{"compound": "AlMoTa₂N₂", "space_group": "P4/nmm, No. 129", "system": "substitutional gallium on the aluminum site, 1 out of 8", "method": "GGA-PBEsol", "ΔE_sub [eV]": 0.32}
{"compound": "RbK4CuSb2", "space_group": "R-3m", "system": "(11-20) surface, 11.8 Å film", "method": "GGA-PBEsol", "ionization energy [eV]": 2.55}
{"compound": "Pt₃Nb", "space_group": "I4/mmm, No. 139", "method": "MACE-MPA-0 (machine-learned potential)", "heat of formation [eV/atom]": -0.66}
{"compound": "MgY2Se3", "system": "(001) film, about 9 Å thick (on the ordered crystal's own axes), with Dy for the outermost Y", "method": "DFT-LDA", "net magnetic moment μ [μB/atom]": 1.45}
{"compound": "Na₂KAsI₆", "space_group": "R3, No. 146", "system": "neutral potassium-on-sodium antisite defect (site 2 of 2), supercell size: 40 atoms, reference: pure elements", "method": "vdW-DF-cx", "remark": "doubtful: it includes the strain energy of another functional's geometry", "formation energy [eV]": -0.44}
{"compound": "MgCa₂S₃", "space_group": "Immm, No. 71", "method": "optB88-vdW", "heat of formation [eV/atom]": -2.18}
{"compound": "Mn3Al9Ga", "space_group": "C2/m", "system": "middle pair", "method": "r²SCAN", "density of states within about 0.4 eV of the Fermi energy [states/eV per atom]": 0.392, "spin polarization near the Fermi level [%]": -13.90, "cell spin magnetic moment [μB]": 10.71, "maximum local spin moment [μB]": 2.120, "energy change ΔE on forming the pair from isolated defects [eV]": -0.001}
{"compound": "Ag₂BeGeS₄", "space_group": "I4̄, No. 82", "method": "GGA-PBEsol", "bulk modulus K [GPa]": 76}
{"compound": "Ga₃InPAs₃", "space_group": "P1, No. 1", "system": "(010) facet, 4.0 Å thin film", "method": "HSE", "calculated E_gap [eV]": 2.34}
{"compound": "SnAg₂RaS₄", "space_group": "I222, No. 23", "method": "GGA-PBEsol", "hole effective mass (harmonic mean over directions) [m₀]": 0.409, "Voigt–Reuss–Hill shear modulus [GPa]": 14.85, "Young's modulus E in the Hill approximation [GPa]": 39.22, "Poisson's ratio (Voigt–Reuss–Hill average)": 0.320, "longitudinal sound velocity v_l (polycrystalline) [km s⁻¹]": 3.148}
{"compound": "Zn₂PdTi", "space_group": "F4̄3m, No. 216", "system": "neutral palladium-on-zinc antisite defect (next to 4 Pd and 4 Zn), supercell size: 32 atoms, reference: pure elements", "method": "PET-MAD-S 1.6 (machine-learned potential)", "formation energy [eV]": -0.08}
{"compound": "Al₂GaAs₂Sb", "space_group": "Imm2, No. 44", "system": "neutral missing arsenic atom, supercell size: 30 atoms, reference: pure elements", "method": "PET-MAD-S 1.6 (machine-learned potential)", "formation energy [eV]": 4.04}
{"compound": "Sn₄CdSe₅", "space_group": "I4/m, No. 87", "system": "(100) facet, 9.3 Å thin film", "method": "r²SCAN", "ionization energy [eV]": 4.49}
{"compound": "CuGe₂As₃", "space_group": "Cm, No. 8", "system": "substitutional sulfur on the arsenic site (next to 2 Cu and 2 Ge), 1 out of 15", "method": "r²SCAN", "ΔE_sub [eV]": -0.07}
{"compound": "CdNiF₆", "space_group": "R3̄, No. 148", "system": "neutral cadmium-on-nickel antisite defect, supercell size: 32 atoms, reference: pure elements", "method": "r²SCAN", "formation energy [eV]": 2.98}
{"compound": "Zn₃HfMg₂", "system": "(101)-oriented film, approximately 12 Å thick, {310} in cubic notation", "method": "r²SCAN", "WF [eV]": 4.06}
{"compound": "Ti₄Bi₂NaKO₁₂", "space_group": "Amm2, No. 38", "method": "r²SCAN", "lattice constant a [Å]": 7.657, "unit-cell parameter b [Å]": 7.650, "unit-cell parameter c [Å]": 8.682}
{"compound": "InBi₂S₄I", "space_group": "C2/m, No. 12", "system": "(010) facet, 5.9 Å thin film", "method": "GGA-PBEsol", "ionization energy [eV]": 5.52}
{"compound": "Co₅GeSi₄", "space_group": "P4/m, No. 83", "system": "(101) facet, 9.7 Å thin film", "method": "GGA-PBEsol", "density of states within about 0.2 eV of the Fermi energy [states/eV per atom]": 0.771}
{"compound": "MnLiKCl₆", "space_group": "P312, No. 149", "system": "neutral oxygen interstitial defect, 27-atom supercell", "method": "r2SCAN+rVV10", "cell spin magnetic moment [μB]": 11, "maximum local spin moment [μB]": 2.983}
{"compound": "InZr₇", "space_group": "Fm3̄m, No. 225", "system": "neutral zirconium self-interstitial, 32-atom supercell", "method": "r²SCAN", "displacement d_max of the most displaced host atom [Å]": 1.457}
{"compound": "TaHf₄N₄", "space_group": "I4/m, No. 87", "system": "(101) facet, 11.4 Å thin film", "method": "r²SCAN", "mean nearest-neighbour distance [Å]": 2.154, "slab thickness between the outermost nuclei [Å]": 10.41, "shortest interatomic distance d_min [Å]": 2.051}
{"compound": "Al₄InYN₆", "space_group": "Cm, No. 8", "system": "substitutional scandium on the aluminum site (site 1 of 2), 1 out of 12", "method": "r²SCAN", "lattice constant a [Å]": 5.741, "unit-cell parameter b [Å]": 10.02, "unit-cell parameter c [Å]": 5.168, "average distance from the impurity site to the 4 nearest atoms [Å]": 2.043, "atomic volume change ΔΩ/Ω_0 [%]": 2.013}
{"compound": "MnAl", "space_group": "P4/mmm", "method": "PBEsol+DMFT", "largest long-lived d-shell local moment in the paramagnetic state [μB]": 2.272, "largest equal-time local magnetic moment of any d shell [μB]": 2.763}
{"compound": "cubic pyrochlore Nb₂Ca₂O₇", "system": "substitutional potassium on the niobium site, 1 out of 8", "method": "r²SCAN", "ΔE_sub [eV]": 12.84}
{"compound": "Mo₂ZrO₈", "space_group": "P3̄m1, No. 164", "system": "substitutional zinc on the molybdenum site, dopant: Zn, 25%", "method": "PBEsol+SOC", "cell spin magnetic moment [μB]": 4.001, "maximum local spin moment [μB]": 1.374, "magnitude of the largest atomic orbital magnetic moment [μB]": 0.017}
{"compound": "InAl₃NPAs₂", "space_group": "Pmm2, No. 25", "method": "HSE", "remark": "doubtful: it includes the strain energy of another functional's geometry", "formation energy referenced to the Pmm2 phases of In₄NPAs₂ and Al₄NPAs₂ [meV per atom]": -10.78}
{"compound": "Au₄Pt", "space_group": "I4/m, No. 87", "method": "r²SCAN", "heat of formation [eV/atom]": 0.02}
{"compound": "BaMgBiH", "space_group": "P4/nmm", "system": "(101) surface, 8.4 Å film", "method": "r²SCAN", "surface energy σ [J m-2]": 0.58}
{"compound": "antiperovskite Co₃MgC", "space_group": "Pm3̄m, No. 221", "system": "substitutional indium on the magnesium site, dopant: In, 25%", "method": "r²SCAN", "lattice constant a [Å]": 3.787, "average distance from the impurity site to the 12 nearest atoms [Å]": 2.686, "atomic volume change ΔΩ/Ω_0 [%]": 2.318}
{"compound": "HfP₂S₆", "space_group": "Fdd2, No. 43", "system": "substitutional tin on the phosphorus site, 1 out of 8", "method": "r²SCAN", "lattice constant a [Å]": 8.107, "unit-cell parameter b [Å]": 11.73, "unit-cell parameter c [Å]": 21.87, "average distance from the impurity site to the 4 nearest atoms [Å]": 2.430, "atomic volume change ΔΩ/Ω_0 [%]": 3.990}
{"compound": "CrScSr₃O₆", "space_group": "R3̄c, No. 167", "system": "substitutional nitrogen on the oxygen site, 1 out of 24", "method": "GGA-PBEsol", "remark": "not the ground state", "cell spin magnetic moment [μB]": 11, "maximum local spin moment [μB]": 2.357}